With ωB97X-D3(BJ), we obtain for gaseous AlH(NMe2)2⁺ (doublet, cation of: bis(dimethylamido)hydridoaluminium) an Al–H distance (center to ligand) of 1.558 Å, a shortest centre–ligand Al–N bond distance of 1.737 Å, a maximum centre-to-ligand Al–N distance of 1.934 Å, a H-Al-N bond angle (min.) of 111 degrees, a widest H–Al–N angle of 134 degrees and a θ(N–Al–N) of 114 degrees.
Calculations on the transition state of the gas-phase ligand exchange IrH(CO)4 + Al(CH3)3 → Ir(CH3)(CO)4 + AlH(CH3)2 (singlet path) with ωB97X-D3(BJ) yield an Al···H separation in the nascent bond of 1.67 Å and a MBO of the forming Al–H bond of 0.68.
With ωB97X-D3(BJ), we obtain for the reactant complex of the gas-phase ligand exchange AlH(CH3)2 + AlI3 → Al(CH3)2I + AlHI2 (singlet) an Al–H distance (bond formed in the reaction) of 3.93 Å and an Al–H Mayer BO (bond made in the reaction) of 0.00.
Calculations on gaseous AlH(NiPr2)⁻ (singlet, anion of: (diisopropylamido)hydridoaluminium) with ωB97X-D3(BJ) yield an Al–H distance (center to ligand) of 1.702 Å, an Al–N distance of 1.873 Å and an angle H-Al-N of 98 degrees.